{"compound": "ZrMoN2", "space_group": "Pnma", "method": "GGA-PBEsol", "cell volume per atom [Å^3/atom]": 10.8}